DFT results

According to DFT (PBEsol), site-exchange disorder in RhSi (rhodium silicide) [Pnma, no. 62] (degree of long-range order η = 0.50, 1 for perfect order, 0 for a random alloy) (remark: the lattice partly rebuilt itself on relaxing; a cell changed shape, which a film might not allow; not fully relaxed) has a shortest distance from Rh to the nearest Rh of 2.56 Å, a shortest distance from Rh to the nearest Si of 2.23 Å and a shortest distance from Si to the nearest Si of 2.26 Å.